Simulation summary

With r2SCAN+rVV10, we obtain for C8H4Br6 in C2/c, no. 15 an incompressibility of 12 GPa.

Calculations on antipovite (Cu5O2(PO4)2) with r2SCAN yield an incompressibility of 76 GPa.

With r2SCAN, we obtain for MnMoN2 in P63/mmc, no. 194 an incompressibility of 261 GPa.

With r2SCAN, we obtain for La3Re2O9 in P-1, no. 2 an incompressibility of 144 GPa.